Calculated properties

- coincidence interface of Al3Sc(111) with N-terminated WC-type TaN(0001), 1:4 surface unit cells, twist angle 0°, in-plane strain in TaN of -1.6% and -1.6%: RPBE (remark: the same calculation in r2SCAN missed its lab check; an idealized interface; the parted face is only metastable) W_ad 4.21 J/m^2
- fcc-Ir(111)/bcc-Ta(110) (4 ML)/fcc-Ir(111) junction, films in order from the bottom, supercell of 6/5/6 surface cells, strained ≤ 0.9% to match, close-packed rows of each film at 19° then 19° to those of the film below, lower and upper leads as twin variants: r2SCAN meta-GGA (remark: this method missed its lab check; an idealized interface) work of adhesion between the tantalum and the upper iridium 5.73 J/m^2
- fcc Ir(111) / 1 atomic plane of bcc Mo(110) / fcc Ir(111) junction, films in order from the bottom, supercell of 15/14/15 surface cells, strained ≤ 1.4% to match, close-packed rows of each film at 11° then 11° to those of the film below, lower and upper leads as twin variants: DFT (PBEsol) (remark: the same calculation in r2SCAN missed its lab check; an idealized interface; a layer is distorted or partly rebuilt) work of adhesion between the molybdenum and the upper iridium 6.76 J/m^2
- C40 VSi2(0001) / 7 atomic planes of Ta-terminated rock-salt TaN(111) / C40 VSi2(0001) junction, stack listed bottom to top, 3:7:3 surface unit cells, maximum strain 3.1%, twist between close-packed rows of successive crystals 18° then 18°: DFT (PBEsol) (remark: the same calculation in r2SCAN missed its lab check; an idealized interface) W_adh of the upper VSi₂ on TaN 5.00 J/m^2
- the fcc Rh(111) / 7 atomic planes of bcc Mo(110) / fcc Rh(111) junction, listed from the bottom up, matched at 6:5:6 surface cells, strained by up to 3%, each crystal's close-packed rows turned from the last one's by 19° then 19°, the two leads twinned: DFT (PBEsol) (remark: the same calculation in r2SCAN missed its lab check; an idealized interface) work of adhesion between the molybdenum and the upper rhodium 5.14 J/m^2
- Rh(111) under a methylated silica monolayer that faces it with 4 methyl groups per Si8O12 cell, a model of a low-k dielectric: r²SCAN+rVV10 (remark: not checked against measurements; an idealized interface; one of the cells came out magnetic) W_ad 0.262 J/m^2
- C54 TiSi2(001) / rock-salt TiN(001) junction, written from lowest layer to highest, supercell of 7:15 surface cells, strained by no more than 1.5%, each crystal's close-packed rows at 2° to those just beneath, a-axis shortest, c-axis longest: DFT (PBEsol) (remark: the same calculation in r2SCAN missed its lab check; an idealized interface; a lower structure may exist) work of adhesion W_ad of the TiSi₂ (lower)/TiN (upper) interface 1.54 J/m^2
- hcp Ru(0001) electrode, then 11 atomic planes of rock-salt TiN in (111) orientation terminated by N, then another hcp Ru(0001) electrode, stack listed bottom to top, 9:7:9 surface unit cells, maximum strain 1.6%, twist between close-packed rows of successive crystals 19° then 19°: RPBE (remark: the same calculation in r2SCAN missed its lab check; an idealized interface) thermodynamic work of adhesion, upper ruthenium on TiN 1.82 J/m^2
- bcc W(110) / 3 atomic planes of N-terminated rock-salt TiN(111) / fcc Cu(111) junction, stack listed bottom to top, 10:9:12 surface unit cells, maximum strain 2.2%, twist between close-packed rows of successive crystals 0° then 29°: RPBE (remark: the same calculation in r2SCAN missed its lab check; an idealized interface) W_adh between the lower W slab and TiN 6.78 J/m^2, thermodynamic work of adhesion, upper copper on TiN 0.94 J/m^2
- hcp Ru(0001) / Ti-terminated C49 TiSi2(010) junction, layers listed bottom to top, 12:6 commensurate supercell, up to 1.8% strain, close-packed directions misaligned by 14° between successive crystals: r2SCAN meta-GGA (remark: this method missed its lab check; an idealized interface) work of adhesion of TiSi₂ on Ru 3.94 J/m^2
- bcc W(110) / 7 atomic planes of Ta-terminated rock-salt TaN(111) / fcc Cu(111) junction, stack listed bottom to top, 10:9:12 surface unit cells, maximum strain 4.1%, twist between close-packed rows of successive crystals 0° then 29°: r2SCAN meta-GGA (remark: this method missed its lab check; an idealized interface; a lower structure may exist) W_adh between the lower W slab and TaN 6.48 J/m^2, thermodynamic work of adhesion, upper copper on TaN 3.96 J/m^2
- L12 Al3Sc(111) / 2 atomic planes of rock-salt TiN(001) / L12 Al3Sc(111) junction, stacked bottom to top, 3:10:3 surface unit cells, max. strain 2.3%, parallel close-packed directions, aligned electrodes: DFT (PBEsol) (remark: the same calculation in r2SCAN missed its lab check; an idealized interface) W_adh of the upper Al₃Sc on TiN 1.45 J/m^2
- the fcc Cu(111) / one sheet of graphene / hcp Ru(0001) junction, listed from the bottom up, matched at 16:16:13 surface cells, strained by up to 1.8%, each crystal's close-packed rows turned from the last one's by 0° then 14°, taking the sheet's zigzag rows: rev-vdW-DF2 (remark: the same calculation in r2SCAN missed its lab check; an idealized interface) work of adhesion (between the lower Cu and the graphene) 0.54 J/m², work of adhesion (between the graphene and the upper Ru) 0.97 J/m²
- CsCl-type NiAl(110) / 4 atomic planes of bcc W(110) / CsCl-type NiAl(110) junction, stack listed bottom to top, 4:6:4 surface unit cells, maximum strain 2.9%, twist between close-packed rows of successive crystals 16° then 16°: DFT (PBEsol) (remark: the same calculation in r2SCAN missed its lab check; an idealized interface) work of adhesion per unit area between tungsten and the upper NiAl crystal 4.20 J/m^2
- bcc Mo(110) / D023 Al3Zr(114) junction, layers listed bottom to top, 16:2 commensurate supercell, up to 1.9% strain, close-packed directions misaligned by 15° between successive crystals: DFT (PBEsol) (remark: the same calculation in r2SCAN missed its lab check; an idealized interface) work of adhesion of Al₃Zr on Mo 3.68 J/m^2
- hcp Ru(0001)/CsCl-type RhAl(110) interface, layers bottom-up, 15:8 surface cells, max. strain 1.9%, close-packed directions parallel: RPBE (remark: the same calculation in r2SCAN missed its lab check; an idealized interface) work of adhesion of RhAl on Ru 3.32 J/m^2
- the hcp Ti(0001) / hcp Ru(0001) junction, the lowest in energy of 3 small samples, listed from the bottom up, matched at 13:16 surface cells, strained by up to 1.1%, each crystal's close-packed rows turned from the last one's by 14°, with about 50% of the atoms exchanged at random between the two interfacial planes: r2SCAN meta-GGA (remark: this method missed its lab check; the mixing is imposed, and needn't be stable) work of adhesion of ruthenium on titanium, including the energy of demixing 5.93 J/m^2
- the coherent interface of Rh(111) with Ru(0001), matched at 1:1 surface cells, rotated by 0°, Ru strained by -0.6% and -0.6%: r²SCAN+rVV10 (remark: the same calculation in r2SCAN missed its lab check; an idealized interface) W_ad 5.93 J/m^2
- Al-terminated θ-CuAl2(110) / 2 atomic planes of rock-salt TiN(001) / Al-terminated θ-CuAl2(110) junction, stack listed bottom to top, 5:12:5 surface unit cells, maximum strain 2.8%, twist between close-packed rows of successive crystals 16° then 16°: RPBE (remark: the same calculation in r2SCAN missed its lab check; an idealized interface) W_adh of the upper CuAl₂ on TiN 0.68 J/m^2
- hcp/hcp Re/Ru (0001) heterointerface, bottom layer first, strain at most 1%, close-packed rows parallel: DFT (PBEsol) (remark: the same calculation in r2SCAN missed its lab check; an idealized interface) W_a for Ru over Re 6.31 J/m^2
- fcc Cu(111)/NaCl-type HfN(001) (4 atomic layers)/fcc Cu(111) stack, stacked bottom to top, 15:8:15 surface unit cells, max. strain 1.8%, parallel close-packed directions, aligned electrodes: RPBE (remark: the same calculation in r2SCAN missed its lab check; an idealized interface) thermodynamic work of adhesion, upper copper on HfN 1.28 J/m^2
- W2N (fcc metal with ordered N in half of its octahedral holes)(001) / fcc Rh(111) junction, layers listed bottom to top, 5:15 commensurate supercell, up to 1.5% strain, close-packed directions misaligned by 4° between successive crystals: r2SCAN meta-GGA (remark: this method missed its lab check; an idealized interface; it has moments that may be an artifact) adhesion work W_a of Rh on underlying W₂N 4.15 J/m^2
- Cu(111) under a methylated silica monolayer that faces it with 4 hydroxyl groups per Si8O12 cell, low-k insulator, modelled: r2SCAN meta-GGA (remark: not checked against measurements; an idealized interface) W_ad 0.114 J/m^2
- coincidence interface of tetragonal MoSi2(110) with bcc Ta(110), 3:7 surface unit cells, twist angle 24.7°, in-plane strain in Ta of 1.4% and -3.1%: RPBE (remark: the same calculation in r2SCAN missed its lab check; an idealized interface) W_ad 3.81 J/m^2